- Ca5P3 in C2/m, No. 12: r²SCANh calculated smallest direct gap 1.01 eV, volumetric mass density 2.42 g/cm³, energy above the convex hull of competing phases -18 meV/atom